First-principles data

MACE-MPA-0 (machine-learned potential) run on Cu2 Mg1 S1 Se1 Si1 Te2 [Cm] finished: shear sound speed (polycrystalline) = 2.017 km s⁻¹, elastic Debye temperature θ_D = 232.2 K
HSE06 run on In1 Mg1 Zr2 [Pmmm] finished: shear sound speed (polycrystalline) = 2.649 km s⁻¹, elastic Debye temperature θ_D = 314.7 K
GGA-PBEsol run on ordered Ag2Te0.75Se0.25 [P1] finished: shear sound speed (polycrystalline) = 1.164 km s⁻¹, elastic Debye temperature θ_D = 141.6 K
GGA-PBEsol run on Li2ZnSnS3Se [P1] finished: shear sound speed (polycrystalline) = 2.208 km s⁻¹, elastic Debye temperature θ_D = 263.5 K
LDA run on Ga2AlBAs4 [P-42m] finished: shear sound speed (polycrystalline) = 3.260 km s⁻¹, elastic Debye temperature θ_D = 399.1 K
GGA-PBEsol run on WPtNi [P4/nmm] finished: shear sound speed (polycrystalline) = 2.399 km s⁻¹, elastic Debye temperature θ_D = 334.4 K
GGA-PBEsol run on Co5 Cu1 [P-62m] finished: shear sound speed (polycrystalline) = 3.426 km s⁻¹, elastic Debye temperature θ_D = 519.6 K
r²SCAN run on Al1 F6 Rh1 [R-3] finished: shear sound speed (polycrystalline) = 3.341 km s⁻¹, elastic Debye temperature θ_D = 490.3 K
GGA-PBEsol run on Cu2 Ge1 Mg1 Se3 Te1 [Cm] finished: shear sound speed (polycrystalline) = 2.049 km s⁻¹, elastic Debye temperature θ_D = 238.9 K
r²SCAN run on Cu2 Ga1 Se4 Tl1 [I-4] finished: shear sound speed (polycrystalline) = 1.980 km s⁻¹, elastic Debye temperature θ_D = 229.8 K
r²SCAN run on Ge2 Ni1 Pt1 Ti2 [P-4m2] finished: shear sound speed (polycrystalline) = 3.038 km s⁻¹, elastic Debye temperature θ_D = 398.8 K
GGA-PBEsol run on Mg1 Rb2 Se4 Th1 [P2/m] finished: shear sound speed (polycrystalline) = 1.922 km s⁻¹, elastic Debye temperature θ_D = 205.5 K